Computed values

When the (101) surface of CaAu4Ag2 [I4/mmm] (4.3 Å film) is calculated with DFT-LDA, the work function is 5.24 eV.